| Formula | Space group | Case | Method | Calculated band-gap energy [eV] | measured |
|---|---|---|---|---|---|
| monoclinic PbZn3Hg2S5Se | Cm | - | B1WC | 1.52 | - |
| tetragonal RhCu2Zn3 | P4/mmm | - | HISS | 0.00 | - |
| trigonal NbSnSSe3 | P3m1 | - | optB88-vdW | 0.00 | - |
| In4P3Bi | Amm2 | - | r2SCAN | 0.00 | - |
| LaLuScCd3 | I4/mmm | - | HISS | 0.00 | - |
| La2Ni2SiP | P-6m2 | - | HISS | 0.00 | - |
| SiSe2 | Ibam | at 6 GPa | HSE06+D3 | 2.06 | SiSe2 (phase not stated) at ambient pressure: band gap 2.4 eV |
| trigonal Hg4SiGe3Te4 | P3m1 | (0001) plane strained biaxially by -1.5% | PBEsol | 0.00 | - |